Computed values

trigonal Al2Ni2LaMg in #164
functional: GGA-PBEsol
ΔHf: -0.39 eV atom⁻¹

tetragonal Ir2FeMo in #123
functional: HSE
ΔHf: 0.16 eV atom⁻¹

orthorhombic Ni2Co3GeSi4 in #38
functional: BLYP
remark: doubtful: it includes the strain energy of another functional's geometry
ΔHf: 0.09 eV atom⁻¹

orthorhombic WNb2TaSe8 in #25
functional: r2SCAN+D3(BJ)
ΔHf: -0.87 eV atom⁻¹

tetragonal AlAuMg2Te4 in #121
functional: LDA
remark: doubtful: it includes the strain energy of another functional's geometry
ΔHf: -0.53 eV atom⁻¹

monoclinic ThK4Se4 in #12
functional: LDA
remark: doubtful: it includes the strain energy of another functional's geometry
ΔHf: -1.38 eV atom⁻¹

tetragonal HfCu2BeTe4 in #82
functional: GGA-PBEsol
ΔHf: -0.22 eV atom⁻¹

tetragonal K2BiLuF8 in #123
functional: PBEsol+D3(BJ)
remark: doubtful: it includes the strain energy of another functional's geometry
ΔHf: -3.38 eV atom⁻¹

orthorhombic Ti4Bi2NaKO12 in #38
functional: mBEEF
remark: doubtful: it includes the strain energy of another functional's geometry
ΔHf: -2.65 eV atom⁻¹

cubic TiTlAg3S4 in #215
functional: WC
remark: doubtful: it includes the strain energy of another functional's geometry
ΔHf: -0.54 eV atom⁻¹

hexagonal GaIn2Mg3Ca3 in #189
functional: r²SCAN
ΔHf: -0.42 eV atom⁻¹

orthorhombic ZnCuSrAs2 in #22, F222 order
functional: GGA-PBEsol
ΔHf: -0.54 eV atom⁻¹

tetragonal Ti5VTa4 in #123
functional: r2SCAN+rVV10
ΔHf: 0.14 eV atom⁻¹

trigonal Al5CuAgPt in #156
functional: MACE-MPA-0 (machine-learned potential)
ΔHf: -0.32 eV atom⁻¹

TlSe-type In0.5Ga0.5Te in #140
functional: PET-MAD-S 1.6 (machine-learned potential)
ΔHf: -0.37 eV atom⁻¹

monoclinic Zr4HfInN4 in #8
functional: r²SCAN
ΔHf: -1.05 eV atom⁻¹

hexagonal PtMnGe in #194
functional: SevenNet-l3i5 (machine-learned potential)
ΔHf: -0.34 eV atom⁻¹

tetragonal IrCuLa2As2O2 in #115
functional: MACE-MPA-0 (machine-learned potential)
ΔHf: -1.83 eV atom⁻¹

trigonal Ti5TaC4 in #156
functional: MS-PBEl
remark: doubtful: it includes the strain energy of another functional's geometry
ΔHf: -0.67 eV atom⁻¹

rhombohedral Zn2HgPb2Se5 in #160
functional: GGA-PBEsol
ΔHf: -0.38 eV atom⁻¹

rhombohedral Sc4Ba3O9 in #148
functional: vdW-DF-C09
remark: doubtful: it includes the strain energy of another functional's geometry
ΔHf: -3.63 eV atom⁻¹

tetragonal NiCu3Ti12 in #139
functional: HSE
ΔHf: -0.06 eV atom⁻¹

tetragonal Nb4TiC4 in #87
functional: vdW-DF-C09
remark: doubtful: it includes the strain energy of another functional's geometry
ΔHf: -0.75 eV atom⁻¹

iodide of Millon's base (Hg2NI)
functional: GGA-PBEsol
ΔHf: 0.15 eV atom⁻¹

monoclinic CdSn5Te6 in #12
functional: r²SCAN
ΔHf: -0.28 eV atom⁻¹

cubic PtIrBa2O6 in #225
functional: LAK
ΔHf: -1.67 eV atom⁻¹

rhombohedral LaFCl2 in #160
functional: rev-vdW-DF2
ΔHf: -3.17 eV atom⁻¹

L12 AuCu3 in Pm-3m
functional: SevenNet-l3i5 (machine-learned potential)
ΔHf: -0.04 eV atom⁻¹
measured: formation enthalpy -26.8 kJ/mol (L12)

Cu2ZnGaTe4 in Aem2
functional: LDA
remark: doubtful: it includes the strain energy of another functional's geometry
ΔHf: -0.06 eV atom⁻¹

tetragonal SnAgPd2 in #123
functional: SCAN+rVV10
ΔHf: -0.31 eV atom⁻¹

orthorhombic SnAlFe14 in #65
functional: r²SCAN
ΔHf: 0.01 eV atom⁻¹

Ca2Pt6Si in C2/m
functional: GGA-PBEsol
ΔHf: -0.81 eV atom⁻¹